Within PBE0-D3(BJ)//ωB97X-D3(BJ), the gas-phase dissociative electron attachment e⁻ + SiF3(Me-amd) → SiF2(Me-amd)⁻ (rearranged) + F (Me-amd: N,N'-dimethylacetamidinato) (remark: not checked against measurements) is found to have a 0 K thermochemical threshold energy of 5.20 eV.
Within PBE0-D3(BJ)/SMD//B3LYP-D4 with 12 explicit outer waters, the reaction of [Si(OH)4] with C6H5NO2 in water to give [Si(C6H4NO2)(OH)3] and H2O (ligand, in any protonation state: picolinate) (remark: not checked against measurements, and ωB97M-V/SMD's mean absolute error on binding constants is 1.8 log units) is found to have a log K at 25 °C of -6.6.
Within optB88-vdW//rev-vdW-DF2, the N2/Mo(321) adsorption system (remark: the same calculation in rev-vdW-DF2 missed its lab check) is found to have a ΔE_ads (negative for stable adsorption) of -1.79 eV and a reaction energy of formation from gaseous NH3 and gaseous H2 of -0.25 eV.
The reaction Mo(C6H6)* + H2 → MoH(C6H6·H)* on Mo(C6H6)2-treated amorphous Al2O3 (7.2 OH/nm², Mo(C6H6) adsorbed, C6H6 released) (cell footprint 1.11 nm², gas pressure set to 10 Pa) was studied in transition-state theory on optB88-vdW//r2SCAN+rVV10 (remark: not checked against measurements; a lower path may exist; one patch of a glass that a learned potential made; the precursor's own reaction is doubtful; the slab has a lower form; with estimated vibrations), where its log10 of the rate constant from the adsorbed state in s⁻¹ at 250 °C equals 3.0.
Within transition-state theory on optB88-vdW//r2SCAN+rVV10, the reaction O-[C4H12NSi]* + HfCp(OMe)3 → O-Hf(C5H5)(OMe)2* + [C4H12NSi]OMe (HfCp(OMe)3 = (cyclopentadienyl)trimethoxohafnium) at a full inhibitor layer of bis(dimethylamino)dimethylsilane (bound by SiMe2(NMe2)2 + H* → SiC4H12N* + C2H7N; 1.7 per nm²) on amorphous HfO2 with 6.7 OH per nm² (1.19 nm² cell, gas at 10 Pa) (remark: not checked against measurements; no saddle was found; one patch of a glass that a learned potential made; the products lie above the transition state; with estimated vibrations) is found to have a log10(r_net / s⁻¹) per site at 150 °C, competing reactions neglected of -5.3, a log10(r_net / s⁻¹) per site at 250 °C, competing reactions neglected of -5.7 and a log10(r_net / s⁻¹) per site at 350 °C, competing reactions neglected of -6.0.
Within transition-state theory on HSE06-D3(BJ)//r2SCAN+rVV10, the reaction O-H* + HfCl4 → O-HfCl3* + HCl at a full inhibitor layer of bis(dimethylamino)dimethylsilane (bound by SiMe2(NMe2)2 + 2 H* → SiC4H13N* + C2H7N; 2.0 per nm²), less one molecule per cell, on amorphous WO3 with an OH density of 4.1 nm⁻², as a model of native W oxide (cell footprint 1.46 nm², gas pressure set to 10 Pa) (remark: not checked against measurements; an unconfirmed saddle; one patch of a glass that a learned potential made; with estimated vibrations) is found to have an Arrhenius activation energy for reaction from the adsorbed state (250 °C) of 0.58 eV, a log10 of the rate constant from the adsorbed state in s⁻¹ at 250 °C of 7.5, a log10 of the rate constant of the reverse reaction in s⁻¹ at 250 °C of 4.5 and a log10 of the reaction probability per impingement at T = 250 °C of 0.0.
The reaction O-[C4H12NSi]* + Hf(MeCp)2Me(OMe) → O-Hf(MeCp)2(OMe)* + [C4H12NSi]Me (Hf(MeCp)2Me(OMe) = methoxo(methyl)bis(methylcyclopentadienyl)hafnium) at a full inhibitor layer of bis(dimethylamino)dimethylsilane (bound by SiMe2(NMe2)2 + H* → SiC4H12N* + C2H7N; 2.1 per nm²), less one molecule per cell, on amorphous SiO2 surface with an OH density of 4.1 nm⁻² (1.45 nm² supercell) was studied in r2SCAN+rVV10 (remark: not checked against measurements; one patch of a glass that a learned potential made; the reference layer relaxed to a lower form; the slab has a lower form), where its ΔE, separated reactants → adsorbed products equals -0.06 eV and its reaction energy between isolated reactants and isolated products equals -0.27 eV.
Within PBEsol + dilute-defect thermodynamics, WAl5 in P6322 (0.2 at.% W-rich) (remark: the same calculation in r2SCAN missed its lab check on diffusion in compounds) is found to have a total effective activation energy (vacancy formation plus migration) for diffusion perpendicular to the c axis by Al vacancies at 300 °C of 1.74 eV, a total effective activation energy Q for diffusion perpendicular to the c axis by the Al antisite/vacancy defect pair at 300 °C, sum of formation and migration terms of 10.48 eV and a Q_eff (E_f + Em) for diffusion via Al interstitials, ⊥ c, 300 °C of 4.98 eV.